- PtS2 in #65: r2SCAN+rVV10 magnetization M 0.00 Bohr magnetons per atom
- RaNbO3 in #194: r2SCAN magnetization M 0.00 Bohr magnetons per atom
- nevskite (BiSe) in #164: rev-vdW-DF2 magnetization M 0.00 Bohr magnetons per atom
- CoBe6 in #148: LDA magnetization M 0.00 Bohr magnetons per atom
- GeSe2 in #122: HSE06 magnetization M 0.00 Bohr magnetons per atom
- SrMgSnO4 in #26: r2SCAN magnetization M 0.00 Bohr magnetons per atom
- K2CuV2O7 in P-421m: r2SCAN+U (remark: the magnetic order is undecided) magnetization M 0.08 Bohr magnetons per atom
- KNaAl2Sb8 in Pmn21: r2SCAN+rVV10 magnetization M 0.00 Bohr magnetons per atom